DFT results

| compound | case | theory | remark | result |
|---|---|---|---|---|
| amorphous indium gallium oxide with an atomic In:Ga ratio of 2:1 | O atom (bonded to 3 In and 1 Ga at 1.96 to 2.29 Å), quenched sample no. 3, free of defects | LAK on r2SCAN geometries | such values missed their lab check; a learned potential made the glass | ¹⁷O quadrupole coupling constant (C_Q) -2.36 MHz |
| a-InGaZnO (In:Ga:Zn = 2:1:3) | O atom (bonded to 2 Ga and 1 Zn at 1.86 to 1.93 Å), quenched sample no. 4, free of defects | LAK on r2SCAN geometries | such values missed their lab check; a learned potential made the glass | ¹⁷O quadrupole coupling constant (C_Q) 5.37 MHz |
| amorphous In-Zn oxide (In:Zn = 1:5) | O atom (bonded to 4 Zn; 1.80 Å from the defect) at interstitial H (charge -1; as a hydroxyl; nearest metals Zn at 2.5 Å, Zn at 2.5 Å, Zn at 2.6 Å, Zn at 2.7 Å and In at 2.9 Å) | LAK on r2SCAN geometries | such values missed their lab check; a learned potential made the glass; it may ionize in a larger cell; metals trap two of the electrons, and in HSE06 such forms are almost never as stable as charge +1; includes a lasting rearrangement of the glass | ¹⁷O quadrupole coupling constant (C_Q) -2.16 MHz |
| amorphous gallium zinc oxide with an atomic Ga:Zn ratio of 1:5 | O atom (bonded to 5 Zn; 2.47 Å from the defect) at an O vacancy (charge 0; the missing O was bonded to 4 Zn; nearest metals Zn at 1.6 Å, Zn at 1.7 Å, Zn at 1.9 Å, Zn at 2.4 Å and Zn at 3.1 Å) | HSE06 on r2SCAN geometries | such values missed their lab check; a learned potential made the glass | ¹⁷O quadrupole coupling constant (C_Q) 2.20 MHz |
| a-InGaZnO (In:Ga:Zn = 1:3:6) | O atom (neighbours Zn at 1.94 Å (which has 3 O), Ga at 1.94 Å (4 O), Ga at 1.97 Å (4 O), Zn at 2.37 Å (4 O); 2.0 Å from the defect) at an O vacancy (charge +2; the missing O was bonded to 2 Ga and 1 Zn; nearest metals Ga at 1.6 Å, Ga at 2.0 Å, Zn at 2.4 Å, Ga at 3.3 Å and Zn at 3.3 Å) | LAK on r2SCAN geometries | such values missed their lab check; a learned potential made the glass; includes a lasting rearrangement of the glass | ¹⁷O quadrupole coupling constant (C_Q) -4.32 MHz; electric field gradient asymmetry parameter 0.87 |
| amorphous In-Ga-Zn oxide (In:Ga:Zn = 3:2:1) | O atom (bonded to 2 In and 2 Ga at 1.94 to 2.27 Å), defect-free, quenched sample 4 | r2SCAN with semicore states | such values missed their lab check; a learned potential made the glass | ¹⁷O quadrupole coupling constant (C_Q) 1.86 MHz |
| a-InGaZnO (In:Ga:Zn = 5:1:3) | O atom (bonded to 2 In and 2 Zn; to 2 In and 1 Zn without the defect; 3.11 Å from the defect) at an O vacancy holding one H (charge +1; as H on metal; the missing O was bonded to 2 In and 2 Zn; nearest metals In at 1.9 Å, Zn at 2.0 Å, Zn at 2.4 Å, In at 2.6 Å and Ga at 3.5 Å) | DFT (r2SCAN) | such values missed their lab check; a learned potential made the glass; the sign means little, as η is near 1 | ¹⁷O quadrupole coupling constant (C_Q) -2.64 MHz; electric field gradient asymmetry parameter 0.93 |
| amorphous indium zinc oxide with an atomic In:Zn ratio of 1:1 | O atom (bonded to 3 In and 1 Zn; 2.89 Å from the defect) at interstitial H (charge -1; as H on metal; nearest metals Zn at 1.6 Å, Zn at 1.6 Å, In at 2.9 Å, In at 2.9 Å and In at 3.2 Å) | DFT (r2SCAN) | such values missed their lab check; a learned potential made the glass; usually not the lowest form at this charge; includes a lasting rearrangement of the glass | ¹⁷O quadrupole coupling constant (C_Q) 1.70 MHz; electric field gradient asymmetry parameter 0.88 |
| amorphous InGaZnO4 (a-InGaZnO4) | O atom (bonded to 3 In and 1 Zn; 3.41 Å from the defect) at an O vacancy with one H 2.1 Å away (charge -1; as H on metal; the missing O was bonded to 1 Ga and 2 Zn; the metals nearest to the vacant site are Zn at 1.4 Å, Ga at 1.6 Å, Zn at 2.8 Å, Zn at 3.4 Å and Zn at 3.6 Å) | HSE06 on r2SCAN geometries | such values missed their lab check; a learned potential made the glass; metals trap two of the electrons, and in HSE06 such forms are almost never as stable as charge +1 | ¹⁷O quadrupole coupling constant (C_Q) 2.51 MHz |
| a-InGaZnO (In:Ga:Zn = 2:3:1) | O atom (bonded to 2 In and 1 Ga; to 3 In and 1 Ga without the defect; 3.40 Å from the defect) at interstitial H (charge +1; as a hydroxyl; nearest metals Ga at 2.4 Å, In at 2.5 Å, Ga at 2.5 Å, Ga at 2.8 Å and Ga at 3.0 Å) | HSE06 on r2SCAN geometries | such values missed their lab check; a learned potential made the glass; includes a lasting rearrangement of the glass | ¹⁷O quadrupole coupling constant (C_Q) -3.72 MHz |
| amorphous indium gallium oxide with an atomic In:Ga ratio of 1:5 | O atom (bonded to 1 In and 2 Ga; 3.22 Å from the defect) at interstitial H (charge +1; as a hydroxyl; nearest metals Ga at 2.4 Å, In at 2.6 Å, Ga at 2.7 Å, Ga at 2.9 Å and Ga at 3.0 Å) | HSE06 on r2SCAN geometries | such values missed their lab check; a learned potential made the glass; the sign means little, as η is near 1 | ¹⁷O quadrupole coupling constant (C_Q) 3.39 MHz |
| amorphous gallium zinc oxide with an atomic Ga:Zn ratio of 1:1 | O atom (bonded to 2 Ga and 1 Zn; 2.28 Å from the defect) at an O vacancy with one H 2.2 Å away (charge -1; as H on metal; the missing O was bonded to 1 Ga and 3 Zn; the metals nearest to the vacant site are Zn at 1.5 Å, Zn at 1.9 Å, Zn at 2.1 Å, Ga at 2.3 Å and Ga at 3.4 Å) | HSE06 on r2SCAN geometries | such values missed their lab check; a learned potential made the glass; the structure isn't a minimum in HSE06; metals trap two of the electrons | ¹⁷O quadrupole coupling constant (C_Q) 4.88 MHz |
| amorphous In-Zn oxide (In:Zn = 1:2) | O atom (bonded to 3 In and 1 Zn; 2.49 Å from the defect) at interstitial H (charge -1; as H on metal; nearest metals Zn at 1.8 Å, In at 1.9 Å, In at 2.3 Å, Zn at 2.8 Å and Zn at 3.2 Å) | HSE06 on r2SCAN geometries | such values missed their lab check; a learned potential made the glass; usually not the lowest form at this charge; includes a lasting rearrangement of the glass; the sign means little, as η is near 1 | ¹⁷O quadrupole coupling constant (C_Q) 1.80 MHz |
| amorphous In2O3 (a-In2O3) | O atom (bonded to 4 In at 2.07 to 2.21 Å), quenched sample no. 6, free of defects | LAK on r2SCAN geometries | such values missed their lab check; a learned potential made the glass | ¹⁷O quadrupole coupling constant (C_Q) 0.97 MHz |
| amorphous In-Ga oxide (In:Ga = 1:2) | O atom (bonded to 3 Ga at 1.80 to 2.20 Å), defect-free, quenched sample 4 | r2SCAN with semicore states | such values missed their lab check; a learned potential made the glass | ¹⁷O quadrupole coupling constant (C_Q) -4.18 MHz |
| amorphous In-Zn oxide (In:Zn = 5:1) | O atom (neighbours In at 2.12 Å (which has 5 O), In at 2.13 Å (5 O), Zn at 2.21 Å (5 O), In at 2.36 Å (6 O); 2.03 Å from the defect) at an O vacancy holding one H (charge +1; as H on metal; the missing O was bonded to 4 In; nearest metals In at 2.0 Å, In at 2.3 Å, In at 2.5 Å, In at 2.9 Å and Zn at 3.4 Å) | DFT (r2SCAN) | such values missed their lab check; a learned potential made the glass | ¹⁷O quadrupole coupling constant (C_Q) 3.30 MHz; electric field gradient asymmetry parameter 0.81 |
| amorphous In-Zn oxide (In:Zn = 1:3) | O atom (bonded to 4 Zn; 3.89 Å from the defect) at an O vacancy holding two H (charge +2; as one H on metal and a hydroxyl; the missing O was bonded to 1 In and 3 Zn; nearest metals In at 1.9 Å, Zn at 2.2 Å, Zn at 2.2 Å, Zn at 2.3 Å and In at 3.3 Å) | DFT (r2SCAN) | such values missed their lab check; a learned potential made the glass | ¹⁷O quadrupole coupling constant (C_Q) 3.49 MHz; electric field gradient asymmetry parameter 0.14 |
| amorphous indium gallium oxide with an atomic In:Ga ratio of 1:1 | O atom (bonded to 1 In and 2 Ga; 3.43 Å from the defect) at interstitial H (charge -1; as H on metal; nearest metals In at 1.7 Å, Ga at 2.7 Å, In at 2.8 Å, Ga at 2.8 Å and Ga at 3.4 Å) | LAK on r2SCAN geometries | such values missed their lab check; a learned potential made the glass; usually not the lowest form at this charge | ¹⁷O quadrupole coupling constant (C_Q) 6.02 MHz |
| a-InGaZnO (In:Ga:Zn = 1:2:1) | O atom (bonded to 2 Ga and 2 Zn at 1.86 to 2.17 Å), quenched sample no. 7, free of defects | r2SCAN with semicore states | such values missed their lab check; a learned potential made the glass; the sign means little, as η is near 1 | ¹⁷O quadrupole coupling constant (C_Q) 1.06 MHz |
| a-InGaZnO (In:Ga:Zn = 5:1:6) | O atom (bonded to 2 In and 2 Zn; 3.50 Å from the defect) at interstitial H (charge -1; as a hydroxyl; nearest metals Zn at 2.5 Å, Zn at 2.6 Å, Ga at 2.6 Å, Zn at 2.7 Å and Zn at 3.0 Å) | LAK on r2SCAN geometries | such values missed their lab check; a learned potential made the glass; it may ionize in a larger cell; metals trap two of the electrons, and in HSE06 such forms are almost never as stable as charge +1; includes a lasting rearrangement of the glass | ¹⁷O quadrupole coupling constant (C_Q) 4.26 MHz |
| amorphous gallium zinc oxide with an atomic Ga:Zn ratio of 5:1 | O atom (bonded to 3 Ga; 3.82 Å from the defect) at interstitial H (charge -1; as a hydroxyl; nearest metals Ga at 2.4 Å, Zn at 2.5 Å, Zn at 2.5 Å, Ga at 2.6 Å and Ga at 2.7 Å) | DFT (r2SCAN) | such values missed their lab check; a learned potential made the glass; metals trap two of the electrons; includes a lasting rearrangement of the glass | ¹⁷O quadrupole coupling constant (C_Q) 5.30 MHz; electric field gradient asymmetry parameter 0.60 |
| a-InGaZnO (In:Ga:Zn = 2:1:1) | O atom (bonded to 3 In and 1 Ga; 3.02 Å from the defect) at an O vacancy with one H 2.3 Å away (charge -1; as H on metal; the missing O was bonded to 1 In, 1 Ga and 1 Zn; the metals nearest to the vacant site are Ga at 1.6 Å, In at 1.8 Å, Zn at 2.6 Å, Zn at 2.9 Å and Ga at 3.4 Å) | LAK on r2SCAN geometries | such values missed their lab check; a learned potential made the glass; metals trap two of the electrons, and in HSE06 such forms are almost never as stable as charge +1 | ¹⁷O quadrupole coupling constant (C_Q) 1.67 MHz |
| a-InGaZnO (In:Ga:Zn = 1:4:1) | O atom (bonded to 1 In and 3 Ga; 3.19 Å from the defect) at interstitial H (charge +1; as a hydroxyl; nearest metals Ga at 2.4 Å, In at 2.8 Å, Ga at 2.8 Å, Ga at 3.0 Å and In at 3.1 Å) | DFT (r2SCAN) | such values missed their lab check; a learned potential made the glass | ¹⁷O quadrupole coupling constant (C_Q) 2.55 MHz; electric field gradient asymmetry parameter 0.47 |
| amorphous indium zinc oxide with an atomic In:Zn ratio of 2:1 | O atom (bonded to 4 In at 2.11 to 2.32 Å), quenched sample no. 6, free of defects | r2SCAN with semicore states | such values missed their lab check; a learned potential made the glass | ¹⁷O quadrupole coupling constant (C_Q) 2.74 MHz |